With RPBE, we obtain for Cl at the Σ17 (530)[001] symmetric tilt grain boundary in bcc W (1.14 solute atoms per nm²) (remark: the same calculation in r2SCAN missed its lab check) a segregation energy from its most stable site in bulk W (negative if bound) (most stable site) of -2.41 eV.